First-principles data

DFT (r2SCAN) gives antimony on the tin site (next to 1 Ge and 3 Si) in ordered Sn0.5Ge0.25Si0.25 (R3m) (25% Sb) a lattice constant a of 4.382 Å, a lattice constant c of 41.04 Å, a mean distance from the doped site to its 4 nearest neighbours of 2.626 Å and a change in volume per atom of 1.821 %.
r2SCAN+D3(BJ) predicts that antimony on the selenium site (site 1 of 2) in MoSeS (molybdenum sulfide selenide) (P-3m1) (8.33% Sb) has a lattice constant a of 3.230 Å, a lattice constant c of 25.60 Å, a mean distance from the doped site to its 3 nearest neighbours of 2.771 Å and a change in volume per atom of 0.840 %.
PBE+D3(BJ) predicts that ordered SnS1.5Se0.5 (Pmc21) has a lattice constant a of 3.709 Å, a lattice constant b of 6.417 Å, a lattice constant c of 11.81 Å, a density of 4.873 g/cm³, a mean distance to the nearest neighbour of 2.606 Å and a mean distance from Se to its 3 nearest neighbours of 2.695 Å.
DFT (PBE) gives phosphorus on the germanium site (site 2 of 3) in ordered Ge0.3Si0.7 (R3m) (1 in 9) a lattice constant a of 3.920 Å, a lattice constant c of 47.82 Å, a mean distance from the doped site to its 4 nearest neighbours of 2.352 Å and a change in volume per atom of -1.134 %.